* α-quartz SiO2(0001) with 9.7 geminal silanols per nm², etch step (*O)2Si(OH)2 + H2O(g) + H2O(g) → (*O)Si(OH)3 + *OH + H2O(g) (H2O breaking the Si-O back bond, with a second H2O as the proton's relay), 1.44 nm² cell: HSE06-D3(BJ)//r2SCAN+rVV10 with a ωB97M-V cluster correction (remark: r2SCAN+rVV10 missed its lab check on barriers) E(TS) − E(adsorbed reactants) 2.04 eV, relative TS energy (separated reactants = 0) 0.98 eV, transition-state energy relative to the adsorbed products 0.65 eV
* Co_2 on TiN(111) with the next N plane completely substituted by F, most stable structure located, not reacted with the substrate: RPBE (remark: the same calculation in r2SCAN+rVV10 missed its lab check; rests on an intact structure that is metastable against reacting with the surface; a cluster changed between flat and heaped in this method; an idealized termination) cluster binding energy per atom vs. separated adatoms on the surface (positive = bound) 0.51 eV, E_(N−1) + E_1 − E_N (adsorbed clusters and isolated adatom) 1.02 eV, per-atom energy with the bulk metal as zero 3.08 eV, per-atom atomisation energy of the adsorbed cluster into gas-phase atoms, leaving the clean slab 1.27 eV
* Sc-substituted wurtzite AlN (25% of all cation sites) with neighboring c-plane cation layers filled one by one, relaxed lattice, Al36Sc12N48 simulation cell, single ferroelectric domain: r²SCAN piezoelectric strain coefficient d33 6.3 pm/V, piezoelectric strain coefficient d31 -2.6 pm/V, piezoelectric strain coefficient d15 -6.4 pm/V, d33,f piezo coefficient of a clamped thin film (c-axis direction) 4.33 pm/V
* gas-phase electron-impact dissociative ionization ScHCl2 + e⁻ → H⁺ + ScCl2 + 2e⁻: B2GP-PLYP-D3(BJ)//ωB97X-D3(BJ) (remark: not checked against measurements) E_th (thermochemical, 0 K) 16.62 eV
* a-SiOCN containing 11 at.% H (Si40O40N18C10H14 cell), one CO2 molecule: PBE0-D3(BJ) on r2SCAN+rVV10 geometries (remark: not checked against measurements; the glass is a bond-switching model; for the intact gas, which may also react with the glass) activation energy for permeation, from the gas phase to the top of the easiest path through the glass (median of 5 cells) 0.68 eV, 5-cell median of the bottleneck energy on the easiest diffusion path through the glass, relative to the most stable site 1.20 eV
* R-type WSe2 homobilayer with AbA AbA stacking, anion sites in capitals, lowest plane first, at a biaxial strain of +2%: r2SCAN+rVV10 (remark: not checked against measurements) energy measured from that of the AbA BcB registry 74.29 meV per unit cell, vdW gap d_vdW (atomic plane to atomic plane) 3.882 Å
* the reaction Mo(N(CH3)2)4* + H* → Mo(N(CH3)2)3* + HN(CH3)2* on Mo/N-terminated β-Mo2N(001): rev-vdW-DF2 (remark: this method puts whole depositions too far uphill) Δ_rE for separately adsorbed species -1.44 eV
* Sr2Pd [No. 62], relaxed using the r2SCAN functional, b the shortest axis and c the longest: r2SCAN + SOC + Boltzmann transport with a constant mean free path (remark: not checked against measurements) transverse ordinary magnetoresistance Δρ/ρ_0 (three-axis mean, B × mean free path = 100 T·nm) 3.2 %, transverse ordinary magnetoresistance Δρ/ρ_0 (three-axis mean, B × mean free path = 1000 T·nm) 110 %, orbital Δρ/ρ (B ∥ I, three-axis average, Bℓ = 100 T nm) 0.60 %, orbital Δρ/ρ (B ∥ I, three-axis average, Bℓ = 1000 T nm) 9.1 %
* Si–Si scission by NH3(aq) in SiH3-SiH3 (Si cluster model), reactants plus 3 explicit H2O, etchant conc. 1 M, direct non-adduct route: LC-ωPBE-D3(BJ)/SMD//B3LYP-D4 (remark: this method missed its lab check; no saddle was found, so a constrained structure stands in for it) relative Gibbs free energy of TS1 (Si-N bond making, Si-Si bond breaking, 25 °C, separated reactants = 0) 153.4 kJ mol⁻¹
* gas-phase dissociative ionization e⁻ + YCl2(SMe) → YCl(SMe) + Cl⁺ + 2 e⁻: B2GP-PLYP-D3(BJ)//ωB97X-D3(BJ) (remark: not checked against measurements) E_th (thermochemical, 0 K) 18.19 eV
* amorphous InGaZnO4 generated with a cooling rate of 3 K/ps, Zn atom (bonded to 4 O; to 5 O without the defect; 2.30 Å from the defect) at an O vacancy holding one H (charge +1; as H on metal; the missing O was bonded to 1 In, 1 Ga and 2 Zn; nearest metals Zn at 1.8 Å, In at 2.2 Å, Zn at 2.3 Å, Zn at 3.0 Å and Ga at 3.1 Å): HSE06 on r2SCAN geometries (remark: such values missed their lab check; a learned potential made the glass) QCC C_Q for Zn-67 20.3 MHz
* gas-phase reaction RuCp2 + Si(OH)(NH2)3 → Ru(OSi(NH2)3)Cp + CpH, second reactant: a molecular model of a silanol on nitride; surface modeled: silicon nitride: ωB97M-V//ωB97X-D3(BJ) (remark: another of the model's groups binds in the highest saddle, which may lie too low) transmission coefficient κ (Eckart tunneling, highest TS, 100 °C) 1, transmission coefficient κ (Eckart tunneling, highest TS, 200 °C) 1, transmission coefficient κ (Eckart tunneling, highest TS, 300 °C) 1, transmission coefficient κ (Eckart tunneling, highest TS, 400 °C) 1